Computed values

At the hybrid DFT (HSE06) level, the ScAgZn<sub>2</sub> (110) surface (space group F-43m) (9.0 Å thick film) shows an electronic density of states near the Fermi level (within about 0.2 eV) of 0.327 states/eV per atom.
According to DFT (PBEsol), a (010) slab of SrAg<sub>2</sub>In<sub>5</sub> (with a thickness of about 12 Å, orientation given in the ordered crystal's own axes) has an electronic density of states near the Fermi level (within about 0.2 eV) of 0.399 states/eV per atom.
According to mBEEF, TaGeSb (space group P4/nmm) has an electronic density of states near the Fermi level (within about 0.2 eV) of 0.296 states/eV per atom.
According to DFT (r2SCAN), a (001) slab of Au<sub>6</sub>Cu<sub>5</sub>In (roughly 13 Å in thickness, a {110} face of the cubic parent, outermost gold substituted with platinum) has an electronic density of states near the Fermi level (within about 0.2 eV) of 0.340 states/eV per atom.